| crystal | symmetry | case | method | result |
|---|---|---|---|---|
| tetragonal Ga2PdIrLa (100) surface | P4/nmm, #129 | 6.4 Å thick | r2SCAN meta-GGA | ⟨dNN⟩ 2.589 Å; slab thickness d between the centres of the outermost atoms 4.809 Å; minimum nearest-neighbour distance 2.445 Å |
| Hf2Au3 | - | (110) film, about 7 Å thick, with Hg for the outermost Au | DFT (PBEsol) | ⟨dNN⟩ 2.824 Å; height difference Δz between the highest and lowest atoms 5.752 Å; shortest interatomic distance between a substituted site and the remainder of the film 2.923 Å |
| trigonal W4NbTa (11-20) surface | P-3m1, #164 | 6.8 Å thick | r2SCAN meta-GGA | ⟨dNN⟩ 2.714 Å; slab thickness d between the centres of the outermost atoms 4.692 Å; minimum nearest-neighbour distance 2.691 Å |
| NiSnSb2 | P3m1 | (11-20) surface, 4.1 Å film | DFT (PBEsol) | ⟨dNN⟩ 2.512 Å; slab thickness d between the centres of the outermost atoms 3.337 Å; minimum nearest-neighbour distance 2.449 Å |
| RhNi4 | I4/mmm | (110) surface, 7.2 Å film | DFT (PBEsol) | ⟨dNN⟩ 2.405 Å; slab thickness d between the centres of the outermost atoms 5.560 Å; minimum nearest-neighbour distance 2.372 Å |
| cubic RhRuZrHf (110) surface | F-43m, #216 | 4.6 Å thick | r2SCAN meta-GGA | ⟨dNN⟩ 2.639 Å; slab thickness d between the centres of the outermost atoms 2.351 Å; minimum nearest-neighbour distance 2.631 Å |
| La2Ni2In | P4/mbm | (100) surface, 7.5 Å film | r2SCAN meta-GGA | ⟨dNN⟩ 2.591 Å; slab thickness d between the centres of the outermost atoms 6.583 Å; minimum nearest-neighbour distance 2.443 Å |
| monoclinic Pt10GeSi4 (110) surface | C2/m, #12 | 10.7 Å thick | r2SCAN meta-GGA | ⟨dNN⟩ 2.398 Å; slab thickness d between the centres of the outermost atoms 9.655 Å; minimum nearest-neighbour distance 2.319 Å |
| tetragonal CuRh5 (101) surface | P4/mmm, #123 | 10.4 Å thick | r2SCAN meta-GGA | ⟨dNN⟩ 2.588 Å; slab thickness d between the centres of the outermost atoms 9.340 Å; minimum nearest-neighbour distance 2.537 Å |
| monoclinic Ge2SnF8 | C2/m, #12 | sheet, 2-layer stack | r²SCAN+rVV10 | ⟨dNN⟩ 1.929 Å; height difference Δz between the highest and lowest atoms 7.695 Å; mean interlayer distance 4.955 Å |
| tetragonal PdRhSrP2 (100) surface | I-4m2, #119 | 8.3 Å thick | r2SCAN meta-GGA | ⟨dNN⟩ 2.484 Å; slab thickness d between the centres of the outermost atoms 6.603 Å; minimum nearest-neighbour distance 2.295 Å |
| orthorhombic WTaSe4 | Pmma, #51 | sheet, 2-layer stack | r²SCAN+rVV10 | ⟨dNN⟩ 2.547 Å; height difference Δz between the highest and lowest atoms 9.862 Å; mean interlayer distance 6.493 Å |
| TiTa3C4 | - | (11-20) film, ~8 Å thick ({110} of the parent cubic lattice), outermost Ta replaced by W | DFT (PBEsol) | ⟨dNN⟩ 2.110 Å; height difference Δz between the highest and lowest atoms 6.361 Å; shortest interatomic distance between a substituted site and the remainder of the film 2.036 Å |
| LiReO3 | R3c | (11-20) surface, 10.1 Å film | r2SCAN meta-GGA | ⟨dNN⟩ 1.880 Å; slab thickness d between the centres of the outermost atoms 9.890 Å; minimum nearest-neighbour distance 1.728 Å |
| cubic OsAcRb2O6 (110) surface | Fm-3m, #225 | 9.2 Å thick | r2SCAN meta-GGA | ⟨dNN⟩ 2.123 Å; slab thickness d between the centres of the outermost atoms 8.545 Å; minimum nearest-neighbour distance 1.767 Å |
| CaYRhGa | Amm2 | (010) surface, 6.0 Å film | r2SCAN meta-GGA | ⟨dNN⟩ 2.703 Å; slab thickness d between the centres of the outermost atoms 4.535 Å; minimum nearest-neighbour distance 2.444 Å |